Simulation summary

aqueous [Ni(C6H5O)(H2O)5]⁺, octahedral, triplet, ligand bound by 1 phenolic O; ligand, in any protonation state: phenolate | B3LYP-D4/C-PCM with no outer waters | highest harmonic wavenumber: 3825 cm-1
low-density a-InGaZnO4 (ρ = 5.53 g/cm³), In atom (bonded to 4 O and 1 H; to 5 O without the defect; 1.86 Å from the defect) at interstitial H (charge -1; as H on metal; nearest metals Zn at 1.7 Å, In at 1.9 Å, Zn at 3.0 Å, Ga at 3.3 Å and Ga at 3.5 Å) | HSE06 on r2SCAN geometries (remark: such values missed their lab check, which had only other elements; a learned potential made the glass; usually not the lowest form at this charge) | quadrupole coupling C_Q of ¹¹⁵In: 155 MHz
post-reaction complex of the abstraction TaBr5 + SiH3 → TaBr4 + SiH3Br in the gas phase, in the doublet electronic state | r2SCAN-D4//ωB97X-D3(BJ) (remark: not checked against measurements; strong spin-orbit coupling is left out) | enthalpy at 298 K relative to the separated reactants: -100.7 kJ/mol
gaseous WF3, name: tungsten trifluoride | ωB97X-D3(BJ) (remark: a ground state's spin is unsure) | harmonic wavenumber (mode 1 of 6 in ascending order): 143 cm-1 | harmonic wavenumber (mode 2 of 6 in ascending order): 156 cm-1 | harmonic wavenumber (mode 3 of 6 in ascending order): 157 cm-1 | harmonic wavenumber (mode 4 of 6 in ascending order): 682 cm-1 | harmonic wavenumber (mode 5 of 6 in ascending order): 682 cm-1 | harmonic wavenumber (mode 6 of 6 in ascending order): 690 cm-1
methylated a-SiO2 representing SiOCH, with surface densities of 2.8 nm⁻² for Si-CH3 and 1.4 nm⁻² for OH, inhibitor layer of butyltrihydroxysilane (bound by Si(nBu)(OH)3 → SiC4H11O3* + H*, opening a bond of the surface), cell footprint 1.45 nm² | optB88-vdW//r2SCAN+rVV10 (remark: r2SCAN+rVV10 missed its lab check on layers' densities and losses; one patch of a glass that a learned potential made; the slab may have a lower form) | saturation coverage (until sites run out or further molecules gain over 0.5 eV less than the first): 2.8 molecules per nm²
Si2_ad → 2 Si_ad on Ru(10-15) | harmonic transition-state theory on r2SCAN+rVV10//rev-vdW-DF2 (remark: the same calculation in rev-vdW-DF2 missed its lab check on barriers; an adsorbate's atoms are at most weakly bonded to each other) | log10 of the forward rate constant in s⁻¹ (200 °C): 3.8 | log10 of the forward rate constant in s⁻¹ (300 °C): 5.4 | log10 of the forward rate constant in s⁻¹ (400 °C): 6.5
Al7BN8 in No. 8, magnesium replacing aluminum, ordered-alloy cell, site 4b, N coordination number 4, mean interatomic distance to these N atoms 1.90 Å | DD-RSH-CAM | distance from the Mg atom to its nearest neighbour, N (charge +3): 1.88 Å | displacement of the Mg atom from the lattice site (charge +3): 0.30 Å | distance from the Mg atom to its nearest neighbour, N (charge +2): 1.91 Å | displacement of the Mg atom from the lattice site (charge +2): 0.27 Å | distance from the Mg atom to its nearest neighbour, N (charge +1): 1.93 Å | displacement of the Mg atom from the lattice site (charge +1): 0.20 Å
gas-phase reaction AlH2(CH3CH(CH3)O) → AlH3 + CH3C(CH3)O | PBE0-D3(BJ) (remark: the same calculation in ωB97M-V missed its lab check) | reaction enthalpy at 298 K: 187.1 kJ/mol | reaction entropy at 298 K and 1 bar: 152 J/(mol K)